Computed values

We ran DFT (r2SCAN) on La3CoInS7 [P63] (at 300 K) and found that its third- to second-order force ratio F_3/F_2 in percent at classical thermal displacements is 18, its percent of heat-carrying phonon scattering due to four-phonon processes is 8 and its percentage contribution of tunneling to thermal conductivity is 22. When LiFeSi2O6 pyroxene [P2_1/c] is calculated with r2SCAN+U, the rms atomic displacement of lithium per Cartesian direction at 0 K is 0.090 Å, the rms atomic displacement of iron per Cartesian direction at 0 K is 0.039 Å, the rms atomic displacement of silicon per Cartesian direction at 0 K is 0.040 Å and the rms atomic displacement of oxygen per Cartesian direction at 0 K is 0.056 Å.